Calculated properties

radium calcium palladium oxide RaCaPd$_2$O$_6$ [No. 156]
functional: r²SCAN+D3(BJ)
hole eff. mass (directional harmonic avg.): 2.704 mₑ

rubidium potassium technetium oxide Rb$_2$KTcO$_4$ [No. 82]
functional: r2SCAN meta-GGA
CBM effective mass: 1.75 mₑ

Zr$_2$OS [No. 194]
functional: MACE-MPA-0 (machine-learned potential)
C44: 76.78 GPa
Poisson's ratio (Hill): 0.400
polycrystalline longitudinal sound velocity: 6.181 km/s
transverse sound velocity v$_t$ of the polycrystalline aggregate: 2.525 km/s
Debye temperature from elastic constants: 339.5 K

Ni-Au-Sn compound Ni$_2$AuSn [No. 225]
functional: BEEF-vdW
lowest zone-center optical phonon frequency (negative if imaginary): 124.8 1/cm

Mg-Mn-Fe-Pt compound Mg$_3$MnFe$_2$Pt$_6$ [No. 65]
functional: PBEsol+DMFT
remark: not the ground state
largest long-lived d-shell local moment in the paramagnetic state: 3.941 μ_B
max. d-shell μ$_{inst}$: 4.042 μ_B

gallium aluminum arsenide Ga$_2$AlAs$_3$ [No. 156], under 1 GPa pressure
functional: r2SCAN meta-GGA
cell parameter a: 3.993 angstrom
lattice constant c: 9.777 angstrom
calculated density: 4.812 g/cm3
nearest-neighbor distance averaged over all atoms: 2.443 angstrom
minimum distance from As to its nearest neighbors: 2.441 angstrom
longest center-to-vertex distance in the As coordination polyhedron: 2.449 angstrom

ZrAu5Sb [P4/mmm], on the lattice of ZrPt5Sb
functional: r2SCAN meta-GGA
nearest-neighbor distance averaged over all atoms: 2.755 angstrom
Au-site bond distance averaged over the first neighbor shell: 2.821 angstrom

zinc tin oxide ZnSnO$_3$ [No. 161], using the CdSnO$_3$ cell parameters
functional: PBE0-1/3
calculated band gap E$_g$: 3.77 eV
experiment: unstrained ZnSnO3 (R3c): band gap 3.4 eV